formula  system  theory  shortest Si-Al distance [Å]  expansion normal to the boundary, relative to the clean one [Å]
grain-boundary Si in fcc Al (Σ13 symmetric tilt, plane (510), axis [001])  substitutional (Al replaced), solute loading 0.82 atoms per nm²  r2SCAN  2.62  -0.04